DFT results

Within r2SCAN, BaPd2InSi (P4/nmm) is found to have a real part of the dielectric constant at a wavelength of 633 nm of -6.8 and an imaginary part of the dielectric constant at a wavelength of 633 nm of 13. Ca2Rh5GeSi2 (P4/mbm, tetragonal) was studied in r2SCAN, where its V_zz at the Ca nucleus equals -2.83 ×10²¹ V/m², its asymmetry parameter η of the Ca EFG tensor equals 0.57, its magnitude of C_Q(Ca) equals 2.79 MHz, its highest Ca NQR frequency equals 0.577 MHz, its V_zz at the Ge nucleus equals 6.37 ×10²¹ V/m² and its asymmetry parameter η of the Ge EFG tensor equals 0.00.